At the DFT-r2SCAN level, Mg2AuGa in Fm-3m shows a mean Bader basin volume (Mg) of 6.0 Å³, a mean Bader basin volume (Au) of 33.4 Å³ and a mean Bader basin volume (Ga) of 26.2 Å³.
According to DFT-r2SCAN, TaMnIrZn in I-4m2, #119 has a mean Bader basin volume (Ta) of 13.9 Å³, a mean Bader basin volume (Mn) of 11.9 Å³, a mean Bader basin volume (Ir) of 21.6 Å³ and a mean Bader basin volume (Zn) of 12.0 Å³.
At the DFT-r2SCAN level, Ca2ZnAl in P4/mmm, #123 shows a mean Bader basin volume (Ca) of 15.3 Å³, a mean Bader basin volume (Zn) of 32.4 Å³ and a mean Bader basin volume (Al) of 37.2 Å³.
According to DFT-r2SCAN, MgCd2S3 in Imm2, #44 has a mean Bader basin volume (Mg) of 6.4 Å³, a mean Bader basin volume (Cd) of 20.6 Å³ and a mean Bader basin volume (S) of 33.0 Å³.
According to DFT-r2SCAN, Ba3Sr6Ca2 in C2/m, #12 has a mean Bader basin volume (Ba) of 58.7 Å³, a mean Bader basin volume (Sr) of 53.3 Å³ and a mean Bader basin volume (Ca) of 64.3 Å³.
At the r2SCAN+rVV10 level, LaCuBi2 in P4/nmm, #129 shows a mean Bader basin volume (La) of 23.3 Å³, a mean Bader basin volume (Cu) of 16.0 Å³ and a mean Bader basin volume (Bi) of 33.1 Å³.
According to DFT-r2SCAN, SrRhSi2 in Cmcm, #63 has a mean Bader basin volume (Sr) of 19.2 Å³, a mean Bader basin volume (Rh) of 21.6 Å³ and a mean Bader basin volume (Si) of 19.5 Å³.
According to DFT-r2SCAN, Heusler LiAg2Sn has a mean Bader basin volume (Li) of 3.7 Å³, a mean Bader basin volume (Ag) of 22.6 Å³ and a mean Bader basin volume (Sn) of 23.6 Å³.
According to DFT-r2SCAN, antiperovskite Fe3SnC has a mean Bader basin volume (Fe) of 10.9 Å³, a mean Bader basin volume (Sn) of 18.5 Å³ and a mean Bader basin volume (C) of 9.4 Å³.
According to r2SCAN+U, Ni6O7 in P-1, #2 has a mean Bader basin volume (Ni) of 8.2 Å³ and a mean Bader basin volume (O) of 10.7 Å³.
At the r2SCAN+rVV10 level, NH4InCl3 in P1 shows a mean Bader basin volume (N) of 15.7 Å³, a mean Bader basin volume (H) of 3.0 Å³, a mean Bader basin volume (In) of 22.8 Å³ and a mean Bader basin volume (Cl) of 32.1 Å³.
According to r2SCAN+rVV10, BaMn2Sb2 in I4/mmm, #139 has a mean Bader basin volume (Ba) of 29.0 Å³, a mean Bader basin volume (Mn) of 16.1 Å³ and a mean Bader basin volume (Sb) of 38.4 Å³.
At the DFT-r2SCAN level, Nb5Te4 in I4/m, #87 shows a mean Bader basin volume (Nb) of 16.5 Å³ and a mean Bader basin volume (Te) of 29.3 Å³.
At the r2SCAN+rVV10 level, C7H17Cl3NOTa in P-1, #2 shows a mean Bader basin volume (N) of 11.9 Å³, a mean Bader basin volume (H) of 7.0 Å³, a mean Bader basin volume (Ta) of 10.8 Å³, a mean Bader basin volume (C) of 8.9 Å³, a mean Bader basin volume (O) of 13.0 Å³ and a mean Bader basin volume (Cl) of 30.8 Å³.
At the r2SCAN+rVV10 level, C6H16Cl6HfN2S2 in P21/c shows a mean Bader basin volume (N) of 11.0 Å³, a mean Bader basin volume (H) of 5.7 Å³, a mean Bader basin volume (Hf) of 11.4 Å³, a mean Bader basin volume (C) of 9.3 Å³, a mean Bader basin volume (S) of 27.2 Å³ and a mean Bader basin volume (Cl) of 32.1 Å³.
According to DFT-r2SCAN, MgPt in Pm-3m has a mean Bader basin volume (Mg) of 5.0 Å³ and a mean Bader basin volume (Pt) of 25.8 Å³.